First-principles data

Task: estimate the r2SCAN result for ZrPbGeSiO8 (I-4, no. 82).
Answer: calculated bandgap energy 1.74 eV